Calculated properties

* gas-phase reaction HfCpCl3 + SiH(OSiH3)3 → Hf(Si(OSiH3)3)Cl3 + CpH, second reactant: a molecular model of a hydride; surface modeled: silica: ωB97X-D3(BJ) (remark: another of the model's groups binds in the highest saddle, which may lie too low) S(TS) − S(separated reactants) at 298 K and 1 bar on the singlet spin surface -223.6 J/(mol K), change in zero-point energy on going from the free reactants to the singlet transition state 6.5 kJ/mol
* gas-phase protolysis Rh(acac)3 + CH3OH → Rh(CH3O)(acac)2 + Hacac, Hacac: acetylacetone (enol), acac: acetylacetonate: ωB97X-D3(BJ) S(TS) − S(separated reactants) at 298 K and 1 bar on the singlet spin surface -152.9 J/(mol K), change in zero-point energy on going from the free reactants to the singlet transition state -6.6 kJ/mol
* gas-phase reaction MoOF4 + cyclo[NHSiH2NHSiH2] → MoO(cyclo[NSiH2NHSiH2])F3 + HF, second reactant: a molecular model of a silazane ring of two Si; surface modeled: silicon nitride: ωB97X-D3(BJ) (ωB97X-V for some structures) (remark: a structure keeps a stray imaginary mode) S(TS) − S(separated reactants) at 298 K and 1 bar on the singlet spin surface -172.2 J/(mol K), change in zero-point energy on going from the free reactants to the singlet transition state -5.9 kJ/mol
* gas-phase reaction RuCp2 + SiH(NH2)3 → RuHCp + Si(NH2)3(cyclo[CHCHCHCHCH]), second reactant: a molecular model of a hydride on nitride; surface modeled: silicon nitride: ωB97X-D3(BJ) (remark: another of the model's groups binds in the highest saddle, which may lie too low) S(TS) − S(separated reactants) at 298 K and 1 bar on the singlet spin surface -175.5 J/(mol K), change in zero-point energy on going from the free reactants to the singlet transition state 3.7 kJ/mol
* gas-phase abstraction Ni(tmeda)Cl2 + CH3 → Ni(CH3N(CH3)CH2CHN(CH3)CH3)Cl2 + CH4, tmeda: tetramethylethylenediamine: ωB97X-D3(BJ) (remark: spin-contaminated) activation entropy at 298 K and 1 bar relative to the separated reactants on the doublet surface -139.2 J/(mol K), ZPE contribution to ΔH‡ relative to the separated reactants on the doublet surface -3.5 kJ/mol
* gas-phase ligand exchange Rh(acac)(cod) + SiH2Cl2 → Rh(cod)Cl + SiH2ClOC(CH3)(CHC(CH3)(O)), acac: acetylacetonate, cod: 1,5-cyclooctadiene: ωB97X-D3(BJ) S(TS) − S(separated reactants) at 298 K and 1 bar on the singlet spin surface -184.9 J/(mol K), change in zero-point energy on going from the free reactants to the singlet transition state 3.3 kJ/mol
* the gas-phase reaction Hf(N(CH3)2)3Cp + SiH3NHSiH3 → Hf(N(SiH3)2)(N(CH3)2)2Cp + HN(CH3)2, second reactant: a molecular model of an imide bridge; surface modeled: silicon nitride: ωB97X-D3(BJ) S(TS) − S(separated reactants) at 298 K and 1 bar on the singlet spin surface -239.9 J/(mol K), change in zero-point energy on going from the free reactants to the singlet transition state 3.4 kJ/mol
* gas-phase protolysis Rh(CH2CHCHCH2)Cp + HCOOH → Rh(CH2CHCHCH2)(HCOO) + CpH: ωB97X-D3(BJ) S(TS) − S(separated reactants) at 298 K and 1 bar on the singlet spin surface -171.1 J/(mol K), change in zero-point energy on going from the free reactants to the singlet transition state -12.3 kJ/mol